Calculated properties

compound  case  method  remark  result
gaseous Sc(NMe2)2(OH)  name: bis(dimethylamido)(hydroxo)scandium  binary-encounter-Bethe (BEB) theory on Hartree-Fock orbitals with an ωB97M-V threshold  not checked against measurements  electron-impact ionization rate coefficient (Maxwellian electrons, kT = 2 eV) 8.2e-16 m³/s; electron-impact ionization rate coefficient (Maxwellian electrons, kT = 3 eV) 5.2e-15 m³/s; electron-impact ionization rate coefficient (Maxwellian electrons, kT = 5 eV) 2.9e-14 m³/s; electron-impact ionization rate coefficient (Maxwellian electrons, kT = 10 eV) 1.4e-13 m³/s
gaseous Ti(OMe)4(SMe2)  name: (dimethyl sulfide)tetramethoxotitanium  binary-encounter-Bethe (BEB) theory on Hartree-Fock orbitals with an ωB97M-V threshold  not checked against measurements  electron-impact ionization rate coefficient (Maxwellian electrons, kT = 2 eV) 5.8e-16 m³/s; electron-impact ionization rate coefficient (Maxwellian electrons, kT = 3 eV) 4.7e-15 m³/s; electron-impact ionization rate coefficient (Maxwellian electrons, kT = 5 eV) 3.3e-14 m³/s; electron-impact ionization rate coefficient (Maxwellian electrons, kT = 10 eV) 1.8e-13 m³/s
gaseous ZrCl3(Me-amd)  name: trichloro(N,N'-dimethylacetamidinato)zirconium  binary-encounter-Bethe (BEB) theory on G0W0 levels//ωB97X-D3(BJ)  not checked against measurements  electron-impact ionization rate coefficient (Maxwellian electrons, kT = 2 eV) 6.9e-16 m³/s; electron-impact ionization rate coefficient (Maxwellian electrons, kT = 3 eV) 6e-15 m³/s; electron-impact ionization rate coefficient (Maxwellian electrons, kT = 5 eV) 4e-14 m³/s; electron-impact ionization rate coefficient (Maxwellian electrons, kT = 10 eV) 2.1e-13 m³/s
gaseous GeMe2(NH2)  name: amidodimethylgermanium  binary-encounter-Bethe (BEB) theory on G0W0 levels//ωB97X-D3(BJ)  not checked against measurements  electron-impact ionization rate coefficient (Maxwellian electrons, kT = 2 eV) 6.9e-16 m³/s; electron-impact ionization rate coefficient (Maxwellian electrons, kT = 3 eV) 4.1e-15 m³/s; electron-impact ionization rate coefficient (Maxwellian electrons, kT = 5 eV) 2.2e-14 m³/s; electron-impact ionization rate coefficient (Maxwellian electrons, kT = 10 eV) 1e-13 m³/s
gaseous Ti(NMe2)(OH)2  name: (dimethylamido)dihydroxotitanium  binary-encounter-Bethe (BEB) theory on Hartree-Fock orbitals with an ωB97M-V threshold  not checked against measurements  electron-impact ionization rate coefficient (Maxwellian electrons, kT = 2 eV) 5.1e-16 m³/s; electron-impact ionization rate coefficient (Maxwellian electrons, kT = 3 eV) 3.2e-15 m³/s
gaseous B(SiH3)3  name: tris(silyl)borane  binary-encounter-Bethe (BEB) theory on G0W0 levels//ωB97X-D3(BJ)  not checked against measurements  electron-impact ionization rate coefficient (Maxwellian electrons, kT = 2 eV) 4.3e-16 m³/s; electron-impact ionization rate coefficient (Maxwellian electrons, kT = 3 eV) 3.8e-15 m³/s; electron-impact ionization rate coefficient (Maxwellian electrons, kT = 5 eV) 2.6e-14 m³/s; electron-impact ionization rate coefficient (Maxwellian electrons, kT = 10 eV) 1.3e-13 m³/s
gaseous HNC  name: hydrogen isocyanide  binary-encounter-Bethe (BEB) theory on G0W0 levels//ωB97X-D3(BJ)  not checked against measurements  electron-impact ionization rate coefficient (Maxwellian electrons, kT = 2 eV) 3.7e-17 m³/s; electron-impact ionization rate coefficient (Maxwellian electrons, kT = 3 eV) 4.3e-16 m³/s; electron-impact ionization rate coefficient (Maxwellian electrons, kT = 5 eV) 3.6e-15 m³/s; electron-impact ionization rate coefficient (Maxwellian electrons, kT = 10 eV) 2.2e-14 m³/s
gaseous Mo(O)Me  name: methyloxomolybdenum  binary-encounter-Bethe (BEB) theory on G0W0 levels//ωB97X-D3(BJ)  not checked against measurements  electron-impact ionization rate coefficient (Maxwellian electrons, kT = 2 eV) 5.3e-16 m³/s; electron-impact ionization rate coefficient (Maxwellian electrons, kT = 3 eV) 3.4e-15 m³/s; electron-impact ionization rate coefficient (Maxwellian electrons, kT = 5 eV) 1.8e-14 m³/s; electron-impact ionization rate coefficient (Maxwellian electrons, kT = 10 eV) 8.2e-14 m³/s
gaseous Ga(iPr)3  name: triisopropylgallium  binary-encounter-Bethe (BEB) theory on G0W0 levels//ωB97X-D3(BJ)  not checked against measurements  electron-impact ionization rate coefficient (Maxwellian electrons, kT = 2 eV) 8.5e-16 m³/s; electron-impact ionization rate coefficient (Maxwellian electrons, kT = 3 eV) 6.5e-15 m³/s; electron-impact ionization rate coefficient (Maxwellian electrons, kT = 5 eV) 4.2e-14 m³/s; electron-impact ionization rate coefficient (Maxwellian electrons, kT = 10 eV) 2.2e-13 m³/s
gaseous WF2(OH)  name: difluoro(hydroxo)tungsten  binary-encounter-Bethe (BEB) theory on G0W0 levels//ωB97X-D3(BJ)  not checked against measurements; a ground state's spin is unsure  electron-impact ionization rate coefficient (Maxwellian electrons, kT = 2 eV) 3.2e-16 m³/s; electron-impact ionization rate coefficient (Maxwellian electrons, kT = 3 eV) 2.1e-15 m³/s; electron-impact ionization rate coefficient (Maxwellian electrons, kT = 5 eV) 1.2e-14 m³/s; electron-impact ionization rate coefficient (Maxwellian electrons, kT = 10 eV) 6.2e-14 m³/s
gaseous TiCpF  name: (cyclopentadienyl)fluorotitanium  binary-encounter-Bethe (BEB) theory on G0W0 levels//ωB97X-D3(BJ)  not checked against measurements  electron-impact ionization rate coefficient (Maxwellian electrons, kT = 2 eV) 8.6e-16 m³/s; electron-impact ionization rate coefficient (Maxwellian electrons, kT = 3 eV) 5e-15 m³/s; electron-impact ionization rate coefficient (Maxwellian electrons, kT = 5 eV) 2.6e-14 m³/s; electron-impact ionization rate coefficient (Maxwellian electrons, kT = 10 eV) 1.2e-13 m³/s
gaseous AsH(NEtMe)2  name: bis(ethylmethylamino)arsine  binary-encounter-Bethe (BEB) theory on G0W0 levels//ωB97X-D3(BJ)  not checked against measurements  electron-impact ionization rate coefficient (Maxwellian electrons, kT = 2 eV) 9.7e-16 m³/s; electron-impact ionization rate coefficient (Maxwellian electrons, kT = 3 eV) 6.7e-15 m³/s; electron-impact ionization rate coefficient (Maxwellian electrons, kT = 5 eV) 4e-14 m³/s; electron-impact ionization rate coefficient (Maxwellian electrons, kT = 10 eV) 2e-13 m³/s
gaseous Mn(MeCp)  name: (methylcyclopentadienyl)manganese  binary-encounter-Bethe (BEB) theory on G0W0 levels//ωB97X-D3(BJ)  not checked against measurements  electron-impact ionization rate coefficient (Maxwellian electrons, kT = 2 eV) 1.4e-15 m³/s; electron-impact ionization rate coefficient (Maxwellian electrons, kT = 3 eV) 7.3e-15 m³/s; electron-impact ionization rate coefficient (Maxwellian electrons, kT = 5 eV) 3.5e-14 m³/s; electron-impact ionization rate coefficient (Maxwellian electrons, kT = 10 eV) 1.5e-13 m³/s
gaseous NiO(OH)  name: hydroxooxonickel  binary-encounter-Bethe (BEB) theory on Hartree-Fock orbitals with an ωB97M-V threshold  not checked against measurements; its ionization threshold is unsure  electron-impact ionization rate coefficient (Maxwellian electrons, kT = 2 eV) 5.3e-17 m³/s; electron-impact ionization rate coefficient (Maxwellian electrons, kT = 3 eV) 5.8e-16 m³/s; electron-impact ionization rate coefficient (Maxwellian electrons, kT = 5 eV) 4.8e-15 m³/s
gaseous Pt(OH)(hfac)  name: (hexafluoroacetylacetonato)(hydroxo)platinum  binary-encounter-Bethe (BEB) theory on G0W0 levels//ωB97X-D3(BJ)  not checked against measurements  electron-impact ionization rate coefficient (Maxwellian electrons, kT = 2 eV) 4.6e-16 m³/s; electron-impact ionization rate coefficient (Maxwellian electrons, kT = 3 eV) 3.7e-15 m³/s; electron-impact ionization rate coefficient (Maxwellian electrons, kT = 5 eV) 2.5e-14 m³/s; electron-impact ionization rate coefficient (Maxwellian electrons, kT = 10 eV) 1.4e-13 m³/s
gaseous GePhCl3  name: trichloro(phenyl)germane  binary-encounter-Bethe (BEB) theory on G0W0 levels//ωB97X-D3(BJ)  not checked against measurements  electron-impact ionization rate coefficient (Maxwellian electrons, kT = 2 eV) 5.8e-16 m³/s; electron-impact ionization rate coefficient (Maxwellian electrons, kT = 3 eV) 5.1e-15 m³/s; electron-impact ionization rate coefficient (Maxwellian electrons, kT = 5 eV) 3.5e-14 m³/s; electron-impact ionization rate coefficient (Maxwellian electrons, kT = 10 eV) 1.9e-13 m³/s
gaseous BMe2Ph  name: dimethyl(phenyl)borane  binary-encounter-Bethe (BEB) theory on Hartree-Fock orbitals with an ωB97M-V threshold  not checked against measurements  electron-impact ionization rate coefficient (Maxwellian electrons, kT = 2 eV) 5.7e-16 m³/s; electron-impact ionization rate coefficient (Maxwellian electrons, kT = 3 eV) 4.2e-15 m³/s; electron-impact ionization rate coefficient (Maxwellian electrons, kT = 5 eV) 2.6e-14 m³/s; electron-impact ionization rate coefficient (Maxwellian electrons, kT = 10 eV) 1.4e-13 m³/s
gaseous Mo(CO)5(thf)  name: pentacarbonyl(tetrahydrofuran)molybdenum  binary-encounter-Bethe (BEB) theory on G0W0 levels//ωB97X-D3(BJ)  not checked against measurements  electron-impact ionization rate coefficient (Maxwellian electrons, kT = 2 eV) 1.6e-15 m³/s; electron-impact ionization rate coefficient (Maxwellian electrons, kT = 3 eV) 9e-15 m³/s; electron-impact ionization rate coefficient (Maxwellian electrons, kT = 5 eV) 4.7e-14 m³/s; electron-impact ionization rate coefficient (Maxwellian electrons, kT = 10 eV) 2.3e-13 m³/s
gaseous AlBr3  name: aluminium tribromide  binary-encounter-Bethe (BEB) theory on G0W0 levels//ωB97X-D3(BJ)  not checked against measurements  electron-impact ionization rate coefficient (Maxwellian electrons, kT = 2 eV) 3.9e-16 m³/s; electron-impact ionization rate coefficient (Maxwellian electrons, kT = 3 eV) 3.6e-15 m³/s; electron-impact ionization rate coefficient (Maxwellian electrons, kT = 5 eV) 2.4e-14 m³/s; electron-impact ionization rate coefficient (Maxwellian electrons, kT = 10 eV) 1.2e-13 m³/s
gaseous SnMe2Br  name: bromodimethyltin  binary-encounter-Bethe (BEB) theory on G0W0 levels//ωB97X-D3(BJ)  not checked against measurements  electron-impact ionization rate coefficient (Maxwellian electrons, kT = 2 eV) 7.2e-16 m³/s; electron-impact ionization rate coefficient (Maxwellian electrons, kT = 3 eV) 5e-15 m³/s; electron-impact ionization rate coefficient (Maxwellian electrons, kT = 5 eV) 2.8e-14 m³/s; electron-impact ionization rate coefficient (Maxwellian electrons, kT = 10 eV) 1.3e-13 m³/s
gaseous InMe(tBu)  name: (tert-butyl)(methyl)indium  binary-encounter-Bethe (BEB) theory on G0W0 levels//ωB97X-D3(BJ)  not checked against measurements  electron-impact ionization rate coefficient (Maxwellian electrons, kT = 2 eV) 1.2e-15 m³/s; electron-impact ionization rate coefficient (Maxwellian electrons, kT = 3 eV) 6.6e-15 m³/s; electron-impact ionization rate coefficient (Maxwellian electrons, kT = 5 eV) 3.4e-14 m³/s; electron-impact ionization rate coefficient (Maxwellian electrons, kT = 10 eV) 1.6e-13 m³/s
gaseous Ru(CO)4(SMe2)  name: tetracarbonyl(dimethyl sulfide)ruthenium  binary-encounter-Bethe (BEB) theory on G0W0 levels//ωB97X-D3(BJ)  not checked against measurements  electron-impact ionization rate coefficient (Maxwellian electrons, kT = 2 eV) 1.2e-15 m³/s; electron-impact ionization rate coefficient (Maxwellian electrons, kT = 3 eV) 7e-15 m³/s; electron-impact ionization rate coefficient (Maxwellian electrons, kT = 5 eV) 3.9e-14 m³/s; electron-impact ionization rate coefficient (Maxwellian electrons, kT = 10 eV) 1.9e-13 m³/s
gaseous TiCpBr3  name: tribromo(cyclopentadienyl)titanium  binary-encounter-Bethe (BEB) theory on G0W0 levels//ωB97X-D3(BJ)  not checked against measurements  electron-impact ionization rate coefficient (Maxwellian electrons, kT = 2 eV) 1e-15 m³/s; electron-impact ionization rate coefficient (Maxwellian electrons, kT = 3 eV) 7.9e-15 m³/s; electron-impact ionization rate coefficient (Maxwellian electrons, kT = 5 eV) 4.7e-14 m³/s; electron-impact ionization rate coefficient (Maxwellian electrons, kT = 10 eV) 2.2e-13 m³/s
gaseous Al(SiH3)  name: (silyl)aluminium  binary-encounter-Bethe (BEB) theory on G0W0 levels//ωB97X-D3(BJ)  not checked against measurements  electron-impact ionization rate coefficient (Maxwellian electrons, kT = 2 eV) 1.1e-15 m³/s; electron-impact ionization rate coefficient (Maxwellian electrons, kT = 3 eV) 5.7e-15 m³/s; electron-impact ionization rate coefficient (Maxwellian electrons, kT = 5 eV) 2.6e-14 m³/s; electron-impact ionization rate coefficient (Maxwellian electrons, kT = 10 eV) 9.7e-14 m³/s